Computed values

Crystal	Case	Theory	Remark	Binary-collision lower limit on the He ion energy needed for the threshold recoil [eV]	Binary-collision lower limit on the Ne ion energy needed for the threshold recoil [eV]	Binary-collision lower limit on the Ar ion energy needed for the threshold recoil [eV]	Binary-collision lower limit on the Kr ion energy needed for the threshold recoil [eV]	Binary-collision lower limit on the Xe ion energy needed for the threshold recoil [eV]	Electron energy at which the maximum energy transfer T_max equals the threshold recoil energy [keV]
(100) face of TiN with no adsorbed species	recoil ejection of Ti from the surface, primary knock-on atom Ti, 0.16 Å deeper than the outermost atom, 5 Ti–N bonds to the slab, directed along the normal toward vacuum, 0.71 nm² cell, 0 K	r²SCAN molecular dynamics	not checked against measurements; the free atom's calculated spin isn't the real one's; from the kinematics of one elastic head-on hit from behind, so not a sputtering threshold	31.7	10.8	9.10	9.75	11.5	169
Si(100)-2×1 passivated with one OH/H pair per dimer, OH aligned along one side of the row, after OH-to-F exchange at 3.4 nm⁻²	recoil ejection of F from the surface, momentum imparted along the outward normal to the topmost atom, F, held to the surface by 1 F-Si bond, 1.18 nm² surface cell at 0 K	r²SCAN molecular dynamics	this method missed its lab check on differences between elements' cohesive energies; from the kinematics of one elastic head-on hit from behind, so not a sputtering threshold	11.7	6.71	7.67	11.1	15.2	55.1
(111)-oriented copper with 4.6 × 10¹⁴ hydrogen atoms/cm² added to its bare surface	recoil ejection of H from the surface, 0.66 nm² slab at 0 K, outermost H launched along the outward normal, 3 bonds to substrate Cu	r²SCAN molecular dynamics	this method missed its lab check on differences between elements' cohesive energies; from the kinematics of one elastic head-on hit from behind, so not a sputtering threshold	4.22	15.0	28.3	57.8	89.8	1.25
(110)-oriented tungsten with 1.2 × 10¹⁴ fluorine atoms/cm² added to its bare surface	recoil ejection of F from the surface, 0.85 nm² slab at 0 K, outermost F launched along the outward normal, 2 bonds to substrate W	r²SCAN molecular dynamics	this method missed its lab check on differences between elements' cohesive energies; the fragment may still share charge with the slab where its flight was stopped; from the kinematics of one elastic head-on hit from behind, so not a sputtering threshold	8.97	5.16	5.91	8.56	11.7	42.9
clean (-111) surface of monoclinic ZrO2	recoil ejection of O from the surface, primary knock-on atom O, 0.45 Å deeper than the outermost atom, 3 O–Zr bonds to the slab, directed along the normal toward vacuum, 1.33 nm² cell, 0 K	r²SCAN molecular dynamics	not checked against measurements; from the kinematics of one elastic head-on hit from behind, so not a sputtering threshold	15.9	10.3	12.5	18.9	26.3	69.6
Si0.5Ge0.5(100)-(2×1), with one Cl on each dimer atom	recoil ejection of Cl from the surface, kick 50° from the outward normal at a random open azimuth to the Cl atom, which has 1 Cl-Ge bond to the surface and is outermost, 1.22 nm² cell at 0 K	r²SCAN molecular dynamics	not checked against measurements; from the kinematics of one elastic head-on hit from behind, so not a sputtering threshold	13.9	5.50	5.10	6.08	7.59	76.4
α-cristobalite SiO2(101) with 4.9 single silanols per nm²	recoil ejection of H from the surface, momentum imparted along the outward normal to the topmost atom, H, held to the surface by 1 H-O bond, 1.63 nm² surface cell at 0 K	r²SCAN molecular dynamics	not checked against measurements; from the kinematics of one elastic head-on hit from behind, so not a sputtering threshold	11.3	39.9	75.3	154	239	3.32